a-Al<sub>2</sub>O<sub>3</sub> with an OH site density of 7.2 sites/nm², reaction O-H* + MoO2Cl2 → O-MoO2Cl* + HCl at a full inhibitor layer of 1-octanethiol (bound by OctSH + OH* → C8H17S* + H2O; 4.5 per nm²), less one molecule per cell,, lateral cell area: 1.11 nm² by r2SCAN+rVV10 (remark: one patch of a glass that a learned potential made; the slab has a lower form) -> r‡(H–Cl) for the reacting atoms 1.92 angstrom, reacting Mo-O distance at the transition state (shorter of two) 2.06 angstrom, TS Mo···O distance, longer reacting contact 2.07 angstrom, r‡(O–H) for the reacting atoms 1.02 angstrom, r‡(Mo–Cl) for the reacting atoms 3.42 angstrom
a-SiO<sub>2</sub> with an OH site density of 4.1 sites/nm², reaction O-H* + ZrCl4 → O-ZrCl3* + HCl at a full inhibitor layer of (dimethylamino)trimethylsilane (bound by SiMe3(NMe2) + H* → SiC3H9* + C2H7N; 2.8 per nm²), less one molecule per cell,, lateral cell area: 1.45 nm² by r2SCAN+rVV10 (remark: one patch of a glass that a learned potential made; the slab has a lower form) -> r‡(H–Cl) for the reacting atoms 1.45 angstrom, r‡(Zr–O) for the reacting atoms 2.14 angstrom, r‡(O–H) for the reacting atoms 1.37 angstrom, r‡(Zr–Cl) for the reacting atoms 2.78 angstrom